Crystal	System	Theory	Remark	⁶⁷Zn NMR quadrupolar coupling parameter C_Q [MHz]
amorphous InGaZnO_x (In/Ga/Zn molar ratio 1/1/4)	Zn atom (bonded to 5 O; 2.99 Å from the defect) at interstitial H (charge -1; as a hydroxyl; nearest metals Zn at 2.5 Å, In at 2.5 Å, Zn at 2.6 Å, Zn at 2.6 Å and In at 2.7 Å)	HSE06 on r2SCAN geometries	such values missed their lab check; a learned potential made the glass; it may ionize in a larger cell; metals trap two of the electrons, and in HSE06 such forms are almost never as stable as charge +1; includes a lasting rearrangement of the glass; the sign means little, as η is near 1	21.1